TiTaN2 in I41/amd, Mg on Ti's site, an ordered alloy; r²SCAN; Bader charge of Mg 1.73 e; magnetic moment of Mg 0 μB; relaxation volume 0.7 Å³; shortest Mg-N distance 2.13 Å
gallium arsenide, complex of Mg incorporated on the Ga sublattice and the As vacancy (MgGa–VAs), charge 0, atom: Mg with 3 As at 2.60 to 2.64 Å and 1 Ga at 3.15 Å, part of the defect; r²SCAN; Bader charge of Mg (ground state) 1.48 e
amorphous La₂O₃ with one added Mg atom, for q = +2, averaged over cells with only the lowest-energy site of each counted; r²SCAN (remark: a learned potential made the glass); Bader charge of Mg 1.73 e; net spin moment 0.0 μB
magnesium oxide, complex of Ga incorporated on the Mg sublattice and N incorporated on the O sublattice (GaMg–NO), charge state 0; r²SCAN; Bader charge of Mg (mean over 4 atoms 2.3 Å from the defect's centre) 1.67 e; Bader charge of O (mean over 4 atoms 2.4 Å from the defect's centre) -1.61 e; Bader charge of O (one atom 3.1 Å from the defect's centre) -1.60 e; Bader charge of Mg (one atom 3.1 Å from the defect's centre) 1.67 e; Bader charge of Mg (mean over 4 atoms 3.2 Å from the defect's centre) 1.67 e